DD-RSH-CAM predicts that the point defect Li_As in alpha-As₂Se₃ (4e Wyckoff site, 3 Se neighbours, mean distance 2.42 Å) has a nearest-neighbour distance dNN of Li (neighbour: Se), charge +2 of 2.58 Å, a magnitude of the Li displacement from its lattice site for defect charge +2 of 1.96 Å, a nearest-neighbour distance dNN of Li (neighbour: Se), charge 0 of 2.59 Å, a magnitude of the Li displacement from its lattice site for defect charge 0 of 1.09 Å, a nearest-neighbour distance dNN of Li (neighbour: Se), charge -2 of 2.49 Å and a magnitude of the Li displacement from its lattice site for defect charge -2 of 0.25 Å.